Task: estimate the revTPSS result for Ga3AlN4 (#6) (-2% biaxial strain in the (001) plane).
Answer: electron band mass 0.19 mₑ

Q: What does DFT (PBEsol) give for BiIn3O6 (#146) (+2% biaxial strain in the (0001) plane)?
A: The electron band mass is 0.81 mₑ.

Task: estimate the DFT-LDA result for ZnSiO3 (#12) (+1% uniaxial strain along [010]).
Answer: electron band mass 0.34 mₑ

Q: What does DFT (PBE) give for SrPbTi2O6 (#25) (remark: doubtful)?
A: The electron band mass is 0.95 mₑ.

Task: estimate the DFT-LDA result for Al3As2Sb (#8) (+1% biaxial strain in the (001) plane).
Answer: electron band mass 0.34 mₑ

Q: What does DFT (PBEsol) give for Pb5S4Se (I-4m2) (remark: doubtful)?
A: The electron band mass is 0.58 mₑ.

Q: What does DFT (PBE) give for Sr3HfTi2O9 (#123)?
A: The electron band mass is 0.66 mₑ.

Q: What does PBE+D3(BJ) give for W3MoSe8 (#25) (+1.5% biaxial strain in the (010) plane) (remark: doubtful)?
A: The electron band mass is 0.74 mₑ.

Q: What does DFT (PBE) give for a 2D sheet of In4TeSeS2?
A: The electron band mass is 0.21 mₑ.

Q: What does DFT (PBE) give for LaGdCu2O4 (#12) (remark: doubtful)?
A: The electron band mass is 9.18 mₑ.

Q: What does DFT-LDA give for 2H-MoTe2 (+1.5% biaxial strain in the (0001) plane, other dimensions held)?
A: The electron band mass is 0.54 mₑ.

Task: estimate the DFT (r2SCAN) result for β-quartz SiO2 (-0.5% uniaxial strain along [0001]).
Answer: electron band mass 0.52 mₑ
Experimentally, SiO2 (amorphous) has an electron mass of 0.5 m_e (film, tunnelling effective mass, thermally grown thin oxide, Fowler-Nordheim tunnelling).

Task: estimate the AM05 result for Zr2HfO6 (P-3m1) (at 5 GPa).
Answer: electron band mass 0.84 mₑ

Task: estimate the DFT-LDA result for TiSi2C3 (#156) (-2.25% biaxial strain in the (0001) plane, other dimensions held).
Answer: electron band mass 0.87 mₑ

Task: estimate the DFT (PBEsol) result for NaFeHf2O6 (#121) (remark: not the ground state; doubtful: the gap is so narrow that the bands may be inverted).
Answer: electron band mass 1.27 mₑ

Task: estimate the LAK result for InAlO3 (#194) (+1.5% biaxial strain in the (0001) plane, other dimensions held).
Answer: electron band mass 0.29 mₑ

Task: estimate the DFT (PBE) result for GeSi3O8 (C2/m).
Answer: electron band mass 0.42 mₑ

Task: estimate the DFT (PBEsol) result for Ba2ZrTiO6 (#225).
Answer: electron band mass 0.58 mₑ

Q: What does DFT (PBEsol) give for Zn6S5Se (#156) (+1.5% biaxial strain in the (0001) plane, other dimensions held)?
A: The electron band mass is 0.15 mₑ.

Q: What does DFT (r2SCAN) give for PbZnSSe (#156)?
A: The electron band mass is 0.72 mₑ.

Q: What does DFT-LDA give for Cs2RbBiF6 (Fm-3m)?
A: The electron band mass is 0.97 mₑ.

Q: What does PBE+D3(BJ) give for Bi4OSe4Te (#8) (remark: doubtful: the gap is so narrow that the bands may be inverted)?
A: The electron band mass is 0.24 mₑ.

Q: What does DFT (r2SCAN) give for Sc2GaAlN4 (#44) (+1.5% uniaxial strain along [010]) (remark: doubtful)?
A: The electron band mass is 0.33 mₑ.

Task: estimate the LAK result for Rb2CsScF6 (#87) (-1.2% biaxial strain in the (110) plane).
Answer: electron band mass 0.51 mₑ